Simulation summary

tetragonal Al$_2$PAs (space group P$\bar{4}$m2, #115), (100) facet, slab thickness = 13.9 Å; HSE06; electron affinity 4.32 eV
rhombohedral Al$_4$P$_3$As (space group R3m, #160), (11$\bar{2}$0) facet, slab thickness = 7.9 Å; PBE; electron affinity 4.31 eV